First-principles data

## Ru2HgSi (space group P4/mmm), neutral Ru antisite on the Si site, 32-atom cell, chemical potentials of the pure elements
PET-OMat-S (machine-learned potential) results
ΔE_f: 2.5 eV

## Cd2TiSnO6 (space group R3), neutral Ti vacancy, 40-atom cell, from the pure elements
PBEsol results
ΔE_f: 15.1 eV

## rock-salt LaSe (space group Fm-3m), neutral La interstitial, 32-atom cell, Se-rich
PBE results
ΔE_f: 9.0 eV

## Co3NiSi4 (space group R3), neutral Ni vacancy, 32-atom cell, chemical potentials of the pure elements
PBEsol results
ΔE_f: 1.3 eV

## Hf2TiCN2 (space group P3m1), neutral Hf-on-Ti antisite (next to 6 N), 36-atom cell, from the pure elements
PET-OMat-S (machine-learned potential) results
ΔE_f: -0.3 eV

## TaNbP2 (space group Cm), neutral P vacancy (site 2 of 6), 36-atom cell, from the pure elements
MACE-MPA-0 (machine-learned potential) results
ΔE_f: 3.3 eV

## beta-yttrium disilicate, neutral O interstitial, 33-atom cell, chemical potentials of the pure elements
MACE-MPA-0 (machine-learned potential) results
ΔE_f: 1.2 eV

## Sr2HfSnO6 (space group C2/m), neutral Sr vacancy, 30-atom cell, chemical potentials of the pure elements
r²SCAN results
ΔE_f: 9.9 eV